We ran r²SCAN+D3(BJ) on AlB3N4 (Imm2) (at 4.5 GPa) and found that its longest distance from B to its first shell of neighbours is 1.508 Å and its change in volume is -9.149 %. We ran GGA-PBEsol on a sheet of Mo₂SSe₃ (+1% in-plane uniaxial strain perpendicular to the shortest lattice vector) (remark: doubtful) and found that its electron affinity is 3.80 eV. We ran GGA-PBE on monoclinic GeSi₅N₈ (Pm) (-0.75% (001) biaxial strain) and found that its hole mass (harmonic mean over directions) is 1.127 m_e, its energy relative to the unstrained cell is 1.697 meV/atom and its mean in-plane stress, positive in tension is -3.280 GPa. When orthorhombic InBPAs (Ima2) is calculated with DFT-LDA, the formation energy is 0.12 eV per atom. We ran optB88-vdW on monoclinic TiTa₂W₃ (P2/m) (+1.2% (100) biaxial strain) and found that its volume is 16.9 Å³ per atom. We ran GGA-PBE on trigonal Cd₂SSe (P3m1) (at 10 GPa) and found that its lattice constant a is 4.147 Å, its lattice constant c is 18.88 Å, its density is 5.950 g/cm³, its mean distance to the nearest neighbour is 2.493 Å and its mean distance from the Cd site to its first shell of neighbours is 2.534 Å. When tetragonal PtPbSeTe (P4/mmm) is calculated with GGA-PBEsol, the formation energy is -0.08 eV per atom. When monoclinic MgZn₂O₃ (C2/m) is calculated with rigid-ion Morse (force field), the volume is 9.2 Å³ per atom. We ran GGA-PBEsol on hexagonal HfC (P6₃mc) and found that its calculated smallest direct gap is 0.585 eV. When In2AlGaO6 (Cm) (+1.5% biaxial strain in the (001) plane) is calculated with GGA-PBE (remark: doubtful), the hole mass (harmonic mean over directions) is 4.965 m_e. We ran PBEsol+D3 on MgZn4S4Se (R3m) and found that its hole mass (harmonic mean over directions) is 0.424 m_e. We ran GGA-PBE on a sheet of CdO and found that its formation energy is -0.73 eV per atom.